MS0 gives BeZnPb₂As₄ (I4̄2m) a density of states within about 0.2 eV of the Fermi level of 0.053 states/eV per atom.
r²SCAN predicts that ordered Ge₀.₇₅Si₀.₂₅ (P3̄m1) (remark: without LO-TO splitting) has a highest zone-center phonon of 474 cm⁻¹.
TM gives TaPt (Pmma) a volume of 16 Å³ per atom.
HSE gives α-sodium ferrite (R3̄m) (remark: not the ground state) a lattice constant a of 3.019 Å, a lattice constant c of 16.10 Å, a density of 4.346 g/cm³, a mean distance to the nearest neighbour of 2.130 Å and a mean distance from Na to its 6 nearest neighbours of 2.368 Å. Measurements on NaFeO2 (R-3m) find a = 3.019 Å (CsCl2I type). Measurements on NaFeO2 (phase not stated) find a density of 4.05 g/cm³.
PBE0 gives AlSiS (R-3m) (at 4 GPa) a calculated band gap of 2.0 eV.
HSE03 predicts that Pt₂PdAl (Fmmm) has a density of states within about 0.4 eV of the Fermi level of 0.433 states/eV per atom.
GW (G0W0@r2SCAN) predicts that K₂Cd₂OSe₂ (C2/m) (+3% biaxial strain in the (010) plane) has a calculated band gap of 2.4 eV.
HSE predicts that BaLaO (P4/nmm) has a volume of 40 Å³ per atom.
r²SCAN predicts that Zn4SSeTe2 (P3m1) has a lowest optical phonon at the zone centre (negative if imaginary) of 36.87 cm⁻¹.
PBEsol+D3(BJ) predicts that AcScTeO₆ (P312) has a formation energy of -2.6 eV per atom.
GAM gives TiRh₂Ni (P4/mmm) a lowest optical phonon at the zone centre (negative if imaginary) of 182.8 cm⁻¹.
optB88-vdW gives Co5Ni (P4/mmm) a magnetic moment of 1.5 μB per atom.
HSE gives ZrAgAl (I4mm) a density of states within about 0.2 eV of the Fermi level of 0.335 states/eV per atom and a mean Fermi velocity of 5.878 10⁵ m/s.
HSE gives LiTiCu4 (F-43m) a calculated band gap of 0.0 eV.
LDA+SOC predicts that ZrTiTe4 (P2/m) (+1.2% biaxial strain in the (100) plane) has a density of states within about 0.2 eV of the Fermi level of 0.433 states/eV per atom.
HSE gives SrMgZn (P4/nmm) a bulk modulus of 27 GPa.
GGA-PBEsol predicts that TiVGe4 (F222) has a longitudinal speed of sound in a polycrystal of 5.979 km/s, a transverse speed of sound in a polycrystal of 3.597 km/s and an elastic Debye temperature of 482.0 K.
r²SCAN gives Ca2PdSi (Amm2) a calculated band gap of 0.0 eV.
HSE gives Pd₄Ni (Fmmm) a volume of 14 Å³ per atom.
MS-B86bl predicts that TiPd₇ (Fm3̄m) has a density of states within about 0.2 eV of the Fermi level of 1.102 states/eV per atom.
optPBE-vdW gives SrPt2 (Fd-3m) a density of states within about 0.2 eV of the Fermi level of 0.682 states/eV per atom.
HSE gives AuGeSb (P2₁3) a volume of 22 Å³ per atom.
r2SCAN+SOC predicts that Sb₂S₂Te (R3m) has a hole mass (harmonic mean over directions) of 0.304 m_e.
r²SCAN predicts that L21 TaCo₂Al (remark: without LO-TO splitting) has a highest zone-center phonon of 325 cm⁻¹.